Q: What does r²SCAN ΔSCF on r²SCAN+rVV10 geometries give for a C atom (in C9H24N3Zr; bonded to 3 H and C; one of 3 alike) of the adsorbed product of the step N-H* + Zr(NEtMe)4 → N-Zr(NEtMe)3* + HNEtMe on β-Si3N4(0001) surface with 6.0 NH2 and 6.0 NH groups per nm² (adsorbate coverage of 0.67 per nm²) (remark: not checked against measurements; the product may have lower forms)?
A: The C 1s core-level shift (CLS) relative to C bonded to 3 H and C in gas-phase Zr(NEtMe)4 is -1.23 eV, the initial-state part of the C 1s shift (relative to C bonded to 3 H and C in gaseous Zr(NEtMe)4) is -0.49 eV and the final-state (screening) part of the C 1s shift (relative to C bonded to 3 H and C in gaseous Zr(NEtMe)4) is -0.74 eV.

Task: estimate the r²SCAN ΔSCF on HSE06 geometries result for a C atom (bonded to 4 Si at 1.83 to 1.90 Å; 3.1 Å from the defect's centre; 2.2 Å into the 4H-SiC from the interface) at Si on C's site (charge 0; 3.7 Å into the 4H-SiC from the interface) in a stack of 4H-SiC(11-20) with an overlayer of SiO2 (remark: atoms' shifts narrowly missed their lab check; one small model of the interface).
Answer: ΔBE(C 1s) vs. the interior average of defect-free 4H-SiC -0.01 eV

Q: What does PBEsol ΔSCF on r²SCAN+rVV10 geometries give for a C atom (in C2H5; bonded to 3 H and C) of reacted GaEt3 (split into C4H10Ga (on Al and N) and C2H5 (on Al)) on clean (10-10)-oriented AlN surface (adsorbate coverage of 1.08 per nm²) (remark: not checked against measurements; other products may be lower)?
A: The C 1s binding energy shift relative to C bonded to 3 H and C in gas-phase GaEt3 is -1.01 eV.

Q: What does HSE06 ΔSCF on r²SCAN+rVV10 geometries give for a C atom (bonded to 3 H and N; one of 6 alike) of intact adsorbed Al(NMe2)3 on hydroxylated m-HfO2(-111) with terminal and bridging OH coverages of 2.3 and 2.3 nm⁻² (adsorbate coverage of 0.76 per nm²) (remark: not checked against measurements)?
A: The C 1s ΔBE vs. C bonded to 3 H and N in the gas-phase TDMAA monomer is -1.32 eV.

Q: What does PBEsol ΔSCF on r²SCAN+rVV10 geometries give for a C atom (bonded to 3 C) of intact adsorbed Pt(MeCp)Me3 on p(2×2) asymmetric-dimer reconstruction of clean Ge(100) (adsorbate coverage of 0.78 per nm²) (remark: not checked against measurements; partly dissociated, with a bond stretched by over 18%; at best metastable, as a reacted form is lower; less sure, as electrons probably drifted into a level that the hole pulls down)?
A: The core-level C 1s binding-energy shift (relative to C bonded to 3 C and Pt in gaseous Pt(MeCp)Me3) is -1.38 eV.

Task: estimate the HSE06 ΔSCF on r²SCAN+rVV10 geometries result for a C atom (in CH3; bonded to 3 H, and to C of the surface) of reacted SiMe3(NMe2) (split into C4H12NSi (on C) and CH3 (on C)) on bare diamond(100) with an (2×1) reconstruction of symmetric dimers (adsorbate coverage of 0.99 per nm²) (remark: not checked against measurements; other products may be lower).
Answer: binding-energy offset of the C 1s XPS peak from that of C bonded to 3 H and one Si in gas-phase N-(trimethylsilyl)dimethylamine 0.14 eV

Task: estimate the HSE06 ΔSCF on r²SCAN+rVV10 geometries result for a C atom (in CH3; bonded to 3 H, and to Ga of the surface) of reacted AlMe2Cl (split into CH3AlCl (on Ga and N) and CH3 (on Ga)) on clean (10-10)-oriented GaN surface (adsorbate coverage of 1.01 per nm²) (remark: not checked against measurements; other products may be lower).
Answer: C 1s core-electron binding energy shift (ΔCEBE) relative to C attached to 3 H and Al in an isolated (CH3)2AlCl molecule -1.92 eV

Task: estimate the r²SCAN ΔSCF on r²SCAN+rVV10 geometries result for a C atom (bonded to 3 H and F) of intact adsorbed CH3F on bare Mo(110) (coverage 0.89 per nm²) (remark: not checked against measurements).
Answer: vacuum-referenced C 1s BE shift (adsorbate-free substrate's work function added) from the gas-phase CH3F value for C with bonds to 3 H and F -1.87 eV, initial-state part of the C 1s shift (relative to C bonded to 3 H and F in gaseous CH3F, after adding the adsorbate-free surface's work function) 1.18 eV and final-state (screening) part of the C 1s shift (relative to C bonded to 3 H and F in gaseous CH3F, after adding the adsorbate-free surface's work function) -3.05 eV

Task: estimate the r²SCAN ΔSCF on r²SCAN+rVV10 geometries result for a C atom (bonded to 3 H and N; one of 4 alike) of intact adsorbed W(NtBu)2(NMe2)2 on clean (100)-oriented MgO surface (adsorbate coverage of 0.57 per nm²) (remark: not checked against measurements).
Answer: ΔEB(C 1s) w.r.t. C bonded to 3 H and N in gas-phase W(NtBu)2(NMe2)2 -1.07 eV, initial-state part of the C 1s shift (relative to C bonded to 3 H and N in gaseous W(NtBu)2(NMe2)2) -0.15 eV and final-state (screening) part of the C 1s shift (relative to C bonded to 3 H and N in gaseous W(NtBu)2(NMe2)2) -0.92 eV

Task: estimate the r²SCAN ΔSCF on r²SCAN+rVV10 geometries result for a C atom (bonded to 3 H and Si; one of 3 alike) of intact adsorbed SiMe3(NMe2) on p(2×2) asymmetric-dimer reconstruction of clean Si(100) (adsorbate coverage of 0.85 per nm²) (remark: not checked against measurements).
Answer: binding-energy offset of the C 1s XPS peak from that of C bonded to 3 H and one Si in gas-phase N-(trimethylsilyl)dimethylamine 0.02 eV

Task: estimate the r²SCAN ΔSCF on r²SCAN+rVV10 geometries result for a C atom (bonded to 2 H and 2 C; one of 2 alike) of intact adsorbed BuOH on bare W(110) (coverage 0.88 per nm²) (remark: not checked against measurements).
Answer: core-level C 1s binding-energy shift (relative to C bonded to 2 H and 2 C in gaseous BuOH, a mean over 2 such atoms, after adding the adsorbate-free surface's work function) -0.47 eV, initial-state part of the C 1s shift (relative to C bonded to 2 H and 2 C in gaseous BuOH, a mean over 2 such atoms, after adding the adsorbate-free surface's work function) 1.54 eV and final-state (screening) part of the C 1s shift (relative to C bonded to 2 H and 2 C in gaseous BuOH, a mean over 2 such atoms, after adding the adsorbate-free surface's work function) -2.01 eV

Task: estimate the r²SCAN ΔSCF on r²SCAN+rVV10 geometries result for a C atom (in C8H20HfN2; bonded to 3 H and C; one of 4 alike) of the adsorbed product of the step O-Hf(NEt2)3* + H → O-Hf(NEt2)2* + HNEt2 (earlier: Hf(NEt2)4 binds at O-H and loses NEt2 as HNEt2) on (101) face of alpha-cristobalite SiO2 carrying 4.9 hydroxyls per square nanometre as single silanols (adsorbate coverage of 0.61 per nm²) (remark: not checked against measurements; the product may have lower forms).
Answer: core-level C 1s binding-energy shift (relative to C bonded to 3 H and C in gaseous Hf(NEt2)4) -0.06 eV, initial-state part of the C 1s shift (relative to C bonded to 3 H and C in gaseous Hf(NEt2)4) 0.30 eV and final-state (screening) part of the C 1s shift (relative to C bonded to 3 H and C in gaseous Hf(NEt2)4) -0.36 eV

Task: estimate the RPBE ΔSCF on r²SCAN+rVV10 geometries result for a C atom (bonded to H, 2 C and Hf; one of 8 alike) of intact adsorbed Hf(MeCp)2Me(OMe) on Ru(0001)-(2×2) with 0.25 ML of O in hcp sites (adsorbate coverage of 0.57 per nm²) (remark: not checked against measurements; at best metastable, as a reacted form is lower).
Answer: core-level C 1s binding-energy shift (relative to C bonded to H, 2 C and Hf in gaseous Hf(MeCp)2Me(OMe), a mean over 8 such atoms, after adding the adsorbate-free surface's work function) -0.21 eV

Task: estimate the HSE06 ΔSCF on r²SCAN+rVV10 geometries result for a C atom (in C2H5Al; bonded to 2 H, C and Al) of the adsorbed product of the step O-H* + O-AlEt2* → (O)2AlEt* + C2H6 (earlier: AlEt3 monomer binds at O-H and loses Et as C2H6) on amorphous InGaZnO4 with 6.9 OH per nm² (coverage 0.86 per nm²) (remark: not checked against measurements; one small patch, and a learned potential made the glass; the surface is metastable, as it has a lower form; the product may have lower forms).
Answer: C 1s core-level shift vs. C bonded to 2 H, C and Al in gas-phase Al(C2H5)3 -1.60 eV

Task: estimate the PBEsol ΔSCF on r²SCAN+rVV10 geometries result for a C atom (in C4H9S; bonded to 2 H and 2 C; 2.5 Å above the adsorbate-free surface's top heavy atom) of reacted BuSH (split into C4H9S (on Zr) and H (on O)) on clean (-111)-oriented monoclinic ZrO2 surface (adsorbate coverage of 0.75 per nm²) (remark: not checked against measurements; other products may be lower).
Answer: core-level C 1s binding-energy shift (relative to C bonded to 2 H and 2 C in gaseous BuSH, 1.52 and 1.53 Å from its heavy neighbours) -0.84 eV

Task: estimate the r²SCAN ΔSCF on r²SCAN+rVV10 geometries result for a C atom (bonded to 3 H and N; one of 6 alike) of intact adsorbed ZrCp(NMe2)3 on clean Ir(111) (adsorbate coverage of 0.98 per nm²) (remark: not checked against measurements; at best metastable, as a reacted form is lower).
Answer: C 1s XPS chemical shift vs. C bonded to 3 H and N in gas-phase CpZr[N(CH3)2]3 (adsorbate-free surface work function added) 0.02 eV

Q: What does PBEsol ΔSCF on r²SCAN+rVV10 geometries give for a C atom (in C5HF6O2; bonded to O and 2 C; one of 2 alike) of reacted hexafluoroacetylacetone (enol) (split into C5HF6O2 (on Zn) and H (on O)) on fluorinated wurtzite ZnO(10-10) (F coverage 11.9 nm⁻²) (adsorbate coverage of 0.75 per nm²) (remark: not checked against measurements; the surface is metastable, as it has a lower form; other products may be lower; less sure, as electrons probably drifted into a level that the hole pulls down)?
A: The core-level C 1s binding-energy shift (relative to C bonded to O and 2 C in gaseous Hhfac, a mean over 2 such atoms) is -0.94 eV.

Task: estimate the RPBE ΔSCF on r²SCAN+rVV10 geometries result for a C atom (in C3H9Si; bonded to 3 H and Si; one of 3 alike) of the adsorbed product of the step SiMe3(NHSiMe3) → SiMe3* + NHSiMe3* on clean (100)-oriented TiN surface (adsorbate coverage of 0.86 per nm²) (remark: not checked against measurements; the program warned about the relaxation's electronic state; the product may have lower forms; the hole is probably overscreened in this small cell).
Answer: core-level C 1s binding-energy shift (relative to C bonded to 3 H and Si in gaseous SiMe3(NHSiMe3), after adding the adsorbate-free surface's work function) -1.63 eV

Task: estimate the HSE06 ΔSCF on r²SCAN+rVV10 geometries result for a C atom (bonded to H and 2 C; one of 3 alike) of intact adsorbed pyridine on clean anatase TiO2(101) surface (adsorbate coverage of 0.86 per nm²) (remark: not checked against measurements).
Answer: ΔEB(C 1s) vs. C bonded to H and 2 C in pyridine gas, averaged over 3 such atoms 0.12 eV

Task: estimate the r²SCAN ΔSCF on r²SCAN+rVV10 geometries result for a C atom (bonded to H and 2 C, and to Si of the surface) of adsorbed MgCp2 (with a ligand detached from its metal) on bare NiSi(010), in the setting Pnma, whose b is the shortest axis (coverage 0.89 per nm²) (remark: not checked against measurements; the thin slab distorts; the surface is metastable, as it has a lower form; partly dissociated, with a bond stretched by over 18%; at best metastable, as a reacted form is lower).
Answer: core-level C 1s binding-energy shift (relative to C bonded to H, 2 C and Mg in gaseous MgCp2, after adding the adsorbate-free surface's work function) -0.88 eV, initial-state part of the C 1s shift (relative to C bonded to H, 2 C and Mg in gaseous MgCp2, after adding the adsorbate-free surface's work function) 1.48 eV and final-state (screening) part of the C 1s shift (relative to C bonded to H, 2 C and Mg in gaseous MgCp2, after adding the adsorbate-free surface's work function) -2.36 eV

Q: What does r²SCAN ΔSCF on r²SCAN+rVV10 geometries give for a C atom (bonded to O and Mo; one of 3 alike) of intact adsorbed Mo(CO)6 on clean Pd(111) (adsorbate coverage of 0.95 per nm²) (remark: not checked against measurements; at best metastable, as a reacted form is lower)?
A: The C 1s core-level shift (work function of the adsorbate-free surface added) with respect to C bound to O and Mo in gaseous molybdenum hexacarbonyl is -2.35 eV, the initial-state part of the C 1s shift (relative to C bonded to O and Mo in gaseous hexacarbonylmolybdenum, after adding the adsorbate-free surface's work function) is 0.19 eV and the final-state (screening) part of the C 1s shift (relative to C bonded to O and Mo in gaseous hexacarbonylmolybdenum, after adding the adsorbate-free surface's work function) is -2.54 eV.

Task: estimate the PBEsol ΔSCF on r²SCAN geometries result for the iron interstitial (Fe_i) in 4H-silicon carbide (P63mc) (4H polytype, charge -2, atom: C with 4 Si at 1.78 to 1.95 Å and 1 Fe at 2.03 Å, 2.0 Å from the defect) (remark: such values missed their lab check).
Answer: C 1s binding energy shift with respect to the corresponding site in the pristine bulk -0.89 eV and C 1s core-level shift with respect to the site-averaged pristine bulk value -0.91 eV

Q: What does PBEsol ΔSCF on r²SCAN+rVV10 geometries give for a C atom (in C7H12HfNO; bonded to H, 2 C and Hf; one of 5 alike) of the adsorbed product of the step O-Hf(C5H5)(NMe2)2* + H2O → O-Hf(C5H5)(NMe2)(OH)* + HNMe2 (earlier: HfCp(NMe2)3 binds at O-H and loses NMe2 as HNMe2) on hydroxylated hexagonal La2O3(0001) (10.0 OH/nm²) (adsorbate coverage of 0.83 per nm²) (remark: not checked against measurements; one of several forms of this termination; the surface is metastable, as it has a lower form; the product may have lower forms; a little less sure, as it converged slowly)?
A: The C 1s binding energy shift relative to C bonded to H, 2 C and Hf in gas-phase HfCp(NMe2)3 is -1.56 eV.

Task: estimate the HSE06 ΔSCF on r²SCAN+rVV10 geometries result for a C atom (in a molecule with no bond to the surface; bonded to 3 H and Si; one of 3 alike) of intact adsorbed SiMe3(OMe) on (0001)-oriented α-Al2O3 with its surface hydroxylated to 15.3 bridging OH per nm² (adsorbate coverage of 0.73 per nm²) (remark: not checked against measurements).
Answer: C 1s core-level shift vs. C bonded to 3 H and Si in gas-phase SiMe3(OMe) -0.80 eV

Q: What does PBEsol ΔSCF on r²SCAN+rVV10 geometries give for a C atom (bonded to H and 2 C, and to Si of the surface; one of 2 alike) of intact adsorbed CpH on bare CoSi2(111), ending in a Si-Co-Si trilayer (coverage 0.91 per nm²) (remark: not checked against measurements)?
A: The core-level C 1s binding-energy shift (relative to C bonded to H and 2 C in gaseous CpH, C-C 1.35 to 1.49 Å, after adding the adsorbate-free surface's work function) is -1.01 eV.

Q: What does PBEsol ΔSCF on r²SCAN+rVV10 geometries give for a C atom (bonded to O and 2 C, and to O of the surface) of intact adsorbed acetylacetone (enol) on clean β-Ga2O3(010) slab (adsorbate coverage of 0.73 per nm²) (remark: not checked against measurements; the surface is metastable, as it has a lower form; at best metastable, as a reacted form is lower; a bond of the surface opens)?
A: The EB(C 1s) − EB(C 1s of Hacac gas, site bonded to O and 2 C with heavy atoms at 1.31, 1.38 and 1.49 Å) is 0.34 eV.

Task: estimate the r²SCAN ΔSCF on r²SCAN+rVV10 geometries result for a C atom (in C2H5; bonded to 3 H and C; one of 2 alike) of the adsorbed product of the step ZnEt* → Zn* + Et* (earlier: ZnEt2 dissociates at its bond to Et) on clean Al(111) (adsorbate coverage of 0.91 per nm²) (remark: not checked against measurements; the product may have lower forms).
Answer: C 1s core-level shift vs. C bonded to 3 H and C in gaseous DEZ (adsorbate-free surface work function added) -1.81 eV, initial-state part of the C 1s shift (relative to C bonded to 3 H and C in gaseous ZnEt2, after adding the adsorbate-free surface's work function) 0.23 eV and final-state (screening) part of the C 1s shift (relative to C bonded to 3 H and C in gaseous ZnEt2, after adding the adsorbate-free surface's work function) -2.04 eV

Q: What does RPBE ΔSCF on r²SCAN+rVV10 geometries give for a C atom (bonded to 3 H and N; one of 6 alike) of intact adsorbed ZrCp(NMe2)3 on bare Cu(111) (coverage 0.67 per nm²) (remark: not checked against measurements)?
A: The C 1s XPS chemical shift vs. C bonded to 3 H and N in gas-phase CpZr[N(CH3)2]3 (adsorbate-free surface work function added) is -0.63 eV.

Q: What does PBEsol ΔSCF on r²SCAN+rVV10 geometries give for a C atom (bonded to 3 H and N; one of 2 alike) of intact adsorbed SiMe3(NMe2) on pristine bixbyite-type In2O3(111) (adsorbate coverage of 0.56 per nm²) (remark: not checked against measurements)?
A: The binding-energy offset of the C 1s XPS peak from that of C bonded to 3 H and one N in gas-phase N-(trimethylsilyl)dimethylamine is 0.17 eV.

Q: What does PBEsol ΔSCF on r²SCAN+rVV10 geometries give for a C atom (in C5HF6O2; bonded to 3 F and C; one of 2 alike) of reacted hexafluoroacetylacetone (enol) (split into C5HF6O2 (on Ta) and H (on Ta)) on bare θ-TaN(0001), ending in Ta (adsorbate coverage of 1.12 per nm²) (remark: not checked against measurements; the surface is metastable, as it has a lower form; other products may be lower)?
A: The core-level C 1s binding-energy shift (relative to C bonded to 3 F and C in gaseous Hhfac, a mean over 2 such atoms, after adding the adsorbate-free surface's work function) is -2.27 eV.

Q: What does all-electron r²SCAN ΔSCF on r²SCAN+rVV10 geometries give for a C atom (bonded to H and 2 N; C-N 1.32 to 1.36 Å) of gaseous 1,2,4-triazole (gas phase, single molecule)?
A: The C 1s binding energy shift relative to C bonded to 4 H in gas-phase CH4 is 1.26 eV.

Task: estimate the HSE06 ΔSCF on r²SCAN+rVV10 geometries result for a C atom (in C2H6In; bonded to 3 H and In; one of 2 alike) of the adsorbed product of the step Si-H* + InMe3 → Si-InMe2* + CH4 on Si0.5Ge0.5(100)-(2×1):H with one H per dimer atom (adsorbate coverage of 0.82 per nm²) (remark: not checked against measurements; one random arrangement of the alloy; the product may have lower forms).
Answer: ΔBE(C 1s) vs. C bonded to 3 H and In in InMe3(g) -1.22 eV